Computed values

compound	system	functional	remark	E_seg (layer 6 → layer 3), negative if favorable [eV]
clean GaN(10-10), strained by −3.0% in its plane	neutral O atom on N's site, 1.24 nm² cell	r2SCAN+rVV10	this method missed its lab check; the dopant has lost some of that site's bonds; the reference has a trapped carrier, so it depends on that one's depth	-0.67